Calculated properties

a constant relaxation time in r2SCAN gives K3Cu3P2 (R-3m) (temperature: 300, doping: 20) a CRTA Seebeck coefficient α at an n-type carrier density of 10²⁰ cm⁻³ and 300 K of -144 uV/K and a p-type Seebeck coefficient S (CRTA, p = 10²⁰ cm⁻³, T = 300 K) of 234 uV/K.